With HSE06, we obtain for Sr2CuAuO4 (C2/m) a density of 6.838 g/cm³, a mean distance to the nearest neighbour of 2.088 Å, a lattice constant a of 7.068 Å, a lattice constant b of 9.528 Å, a lattice constant c of 3.604 Å and a β of the conventional cell of 90.35 °. Calculations on Pt5AlGe (P4/mmm) (on the lattice of Pt5InGe) with r2SCAN yield an elastic constant C33 of 233.3 GPa, an elastic constant C44 of 73.94 GPa, a Poisson's ratio (Hill average) of 0.328, a longitudinal speed of sound in a polycrystal of 4.037 km/s, a transverse speed of sound in a polycrystal of 2.042 km/s and an elastic Debye temperature of 268.6 K.